First-principles data

Within r2SCAN, trigonal YMg3Al8 (space group No. 156) is found to have a mean atomic volume of 18.8 Å³/atom.

orthorhombic Pt3Cu2In (space group No. 65) was studied in r2SCAN, where its mean imaginary dielectric constant ε₂ due to interband transitions at wavelengths of 800 to 2500 nm equals 21.

tetragonal V5Mo4Cr (space group No. 123) was studied in r2SCAN, where its volume magnetization μ0M equals 0.027 T and its electron spin polarisation at εF equals -16 %.

Within r2SCAN, Y2RhCuGa4 (space group Amm2) is found to have an imaginary part of the dielectric constant due to interband transitions at 0.5 eV of 49, an imaginary part of the dielectric constant due to interband transitions at 0.75 eV of 33, an imaginary part of the dielectric constant due to interband transitions at 1 eV of 26, an imaginary part of the dielectric constant due to interband transitions at 1.25 eV of 30, an imaginary part of the dielectric constant due to interband transitions at 1.5 eV of 23 and an imaginary part of the dielectric constant due to interband transitions at 2 eV of 21.

Within r2SCAN, Mg2InSn3 (space group Cmmm) is found to have an elastic modulus c44 of 0.5 GPa, an elastic modulus c55 of 23.2 GPa and an elastic modulus c66 of -0.4 GPa.

Within r2SCAN, monoclinic Ag4HgSi2S7 (space group No. 9) is found to have an occupied S 3p band center relative to the valence band maximum of -3.26 eV.

Within r2SCAN+rVV10, orthorhombic In2Pa2Se5 (space group No. 64) is found to have an EFG Vzz (In) of -3.06 ×10²¹ V/m², an EFG asymmetry parameter η at the In site of 0.83, a magnitude of the In quadrupole coupling constant of 57.1 MHz and a position of the highest-frequency peak in the indium NQR spectrum of 8.97 MHz.

Within r2SCAN+rVV10, Mg4SnSe6 (space group Cc) is found to have an avg. Bader charge (Mg) of 1.66 e, an avg. Bader charge (Sn) of 1.24 e and an avg. Bader charge (Se) of -1.31 e.

orthorhombic Mg5Ag2In2 (space group No. 64) was studied in r2SCAN, where its real part of the dielectric function at 633 nm equals -28 and its ε″(633 nm) equals 16.

monoclinic Ce2Sm2C2I2Br3 (space group No. 12) was studied in r2SCAN+rVV10, where its N(EF) equals 0.18 per eV per atom.

Within r2SCAN+rVV10, K3SmDy2S6 (space group C2/m) (remark: 4f levels left out) is found to have an energy above the convex hull of 1 meV atom⁻¹ and a calculated density of 4.21 g/cm^3.

monoclinic Ca6Se5 (space group No. 12) was studied in r2SCAN+rVV10, where its electron occupation of the 4p subshell per selenium atom equals 5.4 and its occupied Se 4p band center relative to the valence band maximum equals -3.67 eV.

Within r2SCAN, tetragonal MgNb2Rh3 (space group No. 123) is found to have a R(450 nm) of 53 %, a R(550 nm) of 61 %, a R(633 nm) of 63 % and a R(650 nm) of 62 %.

Within r2SCAN+rVV10, monoclinic titanium tetrabromide is found to have an effective mass of holes at an angle of 10° to [101] of 3.4 m_e, an effective hole mass parallel to b of 5.5 m_e and an effective mass of holes at an angle of 10° to [10−1] of 8.8 m_e.

Within r2SCAN, Pd5AgAu2 (space group Pbam) is found to have a mean atomic volume of 15.8 Å³/atom.

Within r2SCAN+rVV10, orthorhombic BaCeCuS3 (space group No. 63) is found to have an avg. Bader charge (Ba) of 1.49 e, an avg. Bader charge (Ce) of 1.83 e, an avg. Bader charge (Cu) of 0.40 e and an avg. Bader charge (S) of -1.24 e.